Calculated properties

HSE06 on r2SCAN geometries predicts that an O atom (bonded to 1 In, 1 Ga and 1 Zn; 3.38 Å from the defect) at interstitial H (charge -1; as a hydroxyl; nearest metals Ga at 2.5 Å, Ga at 2.5 Å, Zn at 2.6 Å, Zn at 3.0 Å and In at 3.3 Å) in non-crystalline InGaZnO4 (remark: such values missed their lab check; a learned potential made the glass; it may ionize in a larger cell; metals trap two of the electrons, and in HSE06 such forms are almost never as stable as charge +1; includes a lasting rearrangement of the glass) has a quadrupole coupling C_Q of ¹⁷O of 5.41 MHz. optB88-vdW on rev-vdW-DF2 geometries gives an ordered monolayer of the silanetriol C6H8O3Si (O-H* + R-Si(OH)3 → O-Si(OH)2R* + H2O, R = phenyl) on α-cristobalite SiO2(101) slab with a single-silanol surface coverage of 4.9 per nm² (Γ = 2.45 molecules nm⁻², 1/cell) (remark: not checked against measurements; the silanes aren't cross-linked) a reaction energy per molecule (from the uncoated surface and the gas, negative if favourable) of -1.32 eV.